First-principles data

Compound	Symmetry	Case	Method	Remark	CBM effective mass [m0]	experiment
Ba2Bi2O5	P2_1/c, #14	-	SCAN	-	0.59	-
Ba2N6BrF	Pm, #6	-	MS0	-	0.95	-
Na2TlNbO4	I-42m, #121	+1% (110) biaxial strain	mBJ	-	0.83	-
Ba2TiOS3	Immm, #71	-	DFT-r2SCAN	-	1.05	-
Pb2ZrO2Se2	I4/mmm, #139	+3% [110] uniaxial strain	optB88-vdW	-	0.29	-
C2H6Zn	P2_1/c, #14	-	r2SCAN+D3(BJ)	-	0.72	-
tetragonal CHN	-	under an applied pressure of 2 GPa	r2SCAN+D3(BJ)	-	1.36	-
cadmium indium sulfide	R-3m, #166	-	HSE06+D3	-	0.33	CdIn2S4 (phase not stated): electron mass 0.19 m_e (70 to 500 K, Hall and Seebeck effects)
C10H6Cl2N2S2	P-1	at 3 GPa	r2SCAN+rVV10	-	0.76	-
Cs3SO4H	P-43m, #215	-	MGGAC	-	0.58	-
HfMo2S8	P-3m1	-	rev-vdW-DF2	-	0.83	-
CsIF6	R-3m	-	DFT-r2SCAN	doubtful	2.21	-
C4H5BrAtN3	P-1, #2	-	optB86b-vdW	doubtful	5.26	-
YbFCl	P4/nmm, #129	under an applied pressure of 12 GPa	DFT-r2SCAN	doubtful: two programs disagree under PBEsol	0.44	-
wurtzite gallium arsenide	P6_3mc, #186	+1.5% (11-20) biaxial strain	DFT-HSE06	-	0.06	unstrained GaAs (cubic, F-43m): electron mass 0.067 m_e (300 K)
aluminum telluride	I4_1md, #109	-	TASK	-	0.44	-
Ag2CdZn3Ga2S8	P1	at 2 GPa	DFT (LDA)	-	0.15	-
SrSnN2O8	C2/m, #12	-	vdW-DF	-	0.73	-
CdZn4S2Se3	Imm2	-3% biaxial strain in the (100) plane	PBEsol+D3(BJ)	-	0.13	-
AuBi3O6	P2/m, #10	-	DFT-PBEsol	-	1.16	-
SrTaH7	P2_1/m, #11	under an applied pressure of 3 GPa	DFT-r2SCAN	doubtful: two programs disagree under PBEsol	1.98	-
C6H5NO3	P2_1/m, #11	under an applied pressure of 1 GPa	rVV10	-	2.13	-
Ag2ZnF4	I4/mmm	-	BLYP	-	0.41	-
C22H12N2O2S	P-1, #2	-	AK13	doubtful	8.54	-
AuScO2	R-3m, #166	-	mBJ	-	0.69	-
B1 magnesium sulfide	-	-	SCAN	-	0.36	-
Ge3Bi2Te6	R-3m, #166	shear strain of +5.4% between the [1-100] and [0001] directions	rev-vdW-DF2	-	0.12	-
TlAgMnSnCl6	R3, #146	-	DFT-PBEsol	doubtful	1.43	-
C20H28Br2O4	P2_1/c, #14	under an applied pressure of 2 GPa	optB88-vdW	doubtful	7.25	-
dibromogermane	C2/m, #12	using the GeH2Cl2 cell parameters	DFT (LDA)	doubtful: it relaxed to a cell whose proportions differ from the given one's by over 8%	0.34	-
trifluorosilane	P6_3, #173	under an applied pressure of 8 GPa	rVV10	doubtful: two programs disagree under rVV10	2.23	-
VS2H	R3m, #160	+1% [1-100] uniaxial strain	rVV10	doubtful	1.08	-